Calculated properties

| compound | system | functional | remark | ¹¹⁵In nuclear quadrupole coupling constant (C_Q) [MHz] |
|---|---|---|---|---|
| amorphous InZnO_x (In/Zn = 2/1) | In atom (bonded to 6 O at 2.08 to 2.40 Å), defect-free quenched configuration #3 | r²SCAN with semicore states | such values missed their lab check, which had only other elements; a learned potential made the glass | -155 |